Simulation summary

decomposition of chemisorbed HI into hydrogen and iodine adatoms on Ir(111) pre-covered with 5.8 iodine atoms per nm², lateral cell area: 1.03 nm²; RPBE//rev-vdW-DF2 (remark: not checked against measurements); ΔE_rxn (species adsorbed separately) -0.65 eV
MoO₂I(ads) → MoOI(ads) + O(ads) on tetragonal MoSi₂(110) (Mo/Si termination); r2SCAN+rVV10//rev-vdW-DF2 (remark: this method puts whole depositions too far uphill); ΔE_rxn (species adsorbed separately) -0.25 eV
amorphous SiBCN with 8% H (modelled as Si28B24N54C8H10), reaction B-N + CH3OH → B-OCH3 + H-N of one molecule with one B-N bond, at one 1.47 Å bond picked for a low product, with the attacked B bonded to 3 N, and the leaving N to 3 B at angles of 96° and 118° to the bond; r2SCAN+rVV10 (remark: this method missed its lab check on reaction energies; the glass is a bond-switching model; this glass's gap and easiest reactions may be those of defects; the molecule splits at another bond first; the attacked bond doesn't fully break); E(product) − E(empty glass) − E(free molecule) -2.59 eV
Cl-covered Ru(101̄0) (1.1 Cl atoms per nm² on the terrace), etch step *RuCl3 + *Cl → RuCl4(g) (the Ru is an adatom, and takes Cl from the terrace), A = 0.92 nm² per surface cell; r2SCAN+rVV10 (remark: not checked against measurements; its electronic state is in doubt; r2SCAN+rVV10's magnetism here may be an artefact); reaction energy to the adsorbed products, before desorption 0.48 eV